InGaZnO<sub>4</sub> quenched into the amorphous state at 270 K ps⁻¹, O atom (bonded to 1 Ga and 3 Zn; 3.07 Å from the defect) at an O vacancy (charge 0; the missing O was bonded to 2 In and 2 Zn; nearest metals Zn at 1.7 Å, In at 1.9 Å, In at 2.1 Å, Zn at 2.6 Å and Zn at 3.2 Å) by LAK on r2SCAN geometries (remark: such values missed their lab check; a learned potential made the glass) => ¹⁷O C_Q -1.56 MHz
intermediate 2 of the Si(NH<sub>2</sub>)F<sub>2</sub>-NH<sub>2</sub> + HF reaction (Si–N cleavage, aqueous, silicon nitride cluster model), 3 further explicit waters, etchant at 1 mol/L, associative path; at this point: adduct by ωB97M-V/SMD//B3LYP-D4 => Wiberg index of the scissile Si–N bond to the leaving group 0.76, intrinsic atomic orbital (IAO) charge on the Si center 1.92 e, leaving-nitrogen IAO charge -1.02 e, Si-O Wiberg bond order (new bond) 0.72
HfO<sub>2</sub>:Sn (polar orthorhombic, Pca2_1) with Sn on 6.25% of cation sites and 1.56% of O sites vacant, the vacancies uncompensated, mechanically free, single Hf<sub>30</sub>Sn<sub>2</sub>O<sub>63</sub> SQS, monodomain, long axis as 1, polarization as 3, sign of P taken from the fluorite reference by hybrid DFT (HSE06) (remark: not checked against measurements) => C11 324 GPa, C22 392 GPa, C33 388 GPa, C23 121 GPa, C13 82 GPa, C12 118 GPa
wurtzite Al<sub>0.75</sub>Sc<sub>0.25</sub>N doped with 16.7% Y on the cation sites, (0001) thin film under 0% biaxial strain, one quasirandom Al<sub>28</sub>Sc<sub>12</sub>Y<sub>8</sub>N<sub>48</sub> supercell, monodomain state by r2SCAN+rVV10 (remark: not checked against measurements) => e33 2.54 C/m2, e31 -0.77 C/m2, e15 -0.31 C/m2, e31,f piezoelectric coefficient of a substrate-clamped film -2.44 C/m2
interstitial hydrogen in amorphous indium gallium oxide (In:Ga = 1:1), -1 charge state, H–Ga and H–In bond lengths 1.65 and 2.30 Å, shortest H···O distance 2.25 Å by DFT (r2SCAN) (remark: a learned potential made the glass; this method's wavenumbers just missed their lab check) => highest harmonic wavenumber of H 1672 cm⁻¹, Bader charge of H -0.50 e
reaction AsBr3(g) → AsBr2(g) + Br(g) by B2GP-PLYP-D3(BJ)//ωB97X-D3(BJ) (remark: not checked against measurements) => D_0 2.52 eV
a-In–Ga–Zn–O with cation ratio In:Ga:Zn = 2:3:1, O atom (of a hydroxyl; neighbours Ga at 1.91 Å (which has 4 O), Ga at 1.98 Å (5 O), In at 2.50 Å (6 O); H at 0.983 Å; 0.98 Å from the defect) at interstitial H (charge +1; as a hydroxyl; nearest metals Ga at 2.4 Å, Ga at 2.5 Å, Ga at 2.8 Å, Ga at 2.8 Å and In at 3.2 Å) by HSE06 on r2SCAN geometries (remark: such values missed their lab check; a learned potential made the glass; the sign means little, as η is near 1) => ¹⁷O C_Q -5.11 MHz, asymmetry η<sub>Q</sub> of the quadrupole coupling tensor 0.97
Ge_db (back-bonded to three O) near the interface of a nitrided GeO<sub>2</sub> film on a Ge(001) substrate, 5.1 Å into the amorphous GeO2 from interface 1, total charge 0, reaction: Ge• + H2 → Ge-H + H by r2SCAN+rVV10 (remark: one path at one site in one model; the end was held apart, and is no minimum; not checked against measurements) => E<sub>FS</sub> − E(DB⁰) − E(H<sub>2</sub>, gas) 0.92 eV
wurtzite Ga<sub>0.75</sub>Sc<sub>0.25</sub>N doped with 4.17% Y on the cation sites, cell relaxed to zero stress, single Ga<sub>34</sub>Sc<sub>12</sub>Y<sub>2</sub>N<sub>48</sub> SQS, lowest-energy polarization inversion path found with no imposed uniformity, 48 f.u. by HSE06 on r2SCAN+rVV10 geometries (remark: not checked against measurements) => polarization switching barrier 79.3 meV per formula unit
a free-standing (011) film of 8 cation layers cut from polar orthorhombic (Pca21) Hf0.5Zr0.5O2, polar axis c, Hf and Zr in alternate planes, with 5 H2O taken up on each face per 37 Å² cell by r2SCAN on r2SCAN+rVV10 geometries (remark: the same calculation in r2SCAN+rVV10 missed its lab check; includes the effect of the field from its faces' net charge; rough, as the bare film leaves this phase) => ΔE<sub>ads</sub> per H<sub>2</sub>O vs. the bare slab (exothermic if negative) -0.939 eV
In on N's site in free-standing monolayer h-BN by hybrid DFT (HSE06) (remark: a lower bound, as the guest's own compounds aren't counted; not checked against measurements) => neutral defect formation energy under B-rich conditions, with μ_In referenced to solid In 6.03 eV, neutral defect formation energy under N-rich conditions, with μ_In referenced to solid In 8.70 eV
reaction Mo(CH3NCH2)(N(CH3)2)* → Mo(N(CH3)2)* + CH3NCH2* on Mo/N-terminated β-Mo2N(001) by harmonic transition-state theory on r2SCAN+rVV10//rev-vdW-DF2 (remark: the same calculation in rev-vdW-DF2 missed its lab check on barriers; the saddle has no imaginary mode on a rigid slab) => log10 of the rate constant of the forward reaction in s⁻¹ at 200 °C -0.4, log10 of the rate constant of the forward reaction in s⁻¹ at 300 °C 2.0, log10 of the rate constant of the forward reaction in s⁻¹ at 400 °C 3.7, base-10 logarithm of the per-site reverse rate constant in s⁻¹ at 300 °C and unit coverages 7.4
Ir [Fm-3m, #225], freestanding 1.09 nm thick membrane with (110) surface orientation, made, 8-atomic-layer slab, ordered H adsorption on the top side at a coverage of 9.5 × 10¹⁴ atoms/cm², conduction along [001] at 300 K by DFT (r2SCAN) (remark: not checked against measurements; for the clean film: a lower magnetic state may have been missed; for the clean film: magnetic here, unlike the bulk, perhaps spuriously; for the clean film: functionals differ widely on its moments) => ballistic conductance normalized to the clean-film value in the same crystallographic direction 0.847
a-In–Ga–Zn–O with cation ratio In:Ga:Zn = 2:2:1, O atom (neighbours Zn at 2.05 Å (which has 4 O), In at 2.14 Å (6 O), In at 2.15 Å (5 O), In at 2.18 Å (6 O)), melt-quench model no. 8, without defects by DFT (r2SCAN) (remark: not checked against measurements; a learned potential made the glass) => initial-state O 1s core-level binding energy shift relative to the O average in the defect-free film 0.01 eV
pristine (0001) facet of α-phase Al<sub>2</sub>O<sub>3</sub>, Si atom (bonded to 4 Cl) of intact adsorbed SiCl4, adsorbed at a surface density of 0.73 × 10¹⁴ per cm² by r2SCAN on r2SCAN+rVV10 geometries (remark: at best metastable, as a reacted form is lower) => ground-state Bader charge of Si 2.90 e, Bader atomic charge q(Si) in the core-hole final state, hole charge counted 2.31 e, adsorbate Bader electron gain in the core-hole state (overstates charge transfer) 0.15
perovskite-phase SrTiO<sub>3</sub> with Ba occupying 4 of the Sr sites in 8 formula units, one quasi-random cell, (001) film at 0% biaxial strain, space group Cc, pseudocubic axes a ≤ b by DFT-LDA (remark: not checked against measurements; for one orientation of the dopants) => cell length a 3.901 angstrom, lattice parameter b 3.901 angstrom, unit-cell dimension c 3.903 angstrom, volume per formula unit 59.40 Å^3, average bond angle at anions shared by neighboring octahedra 175.9 degrees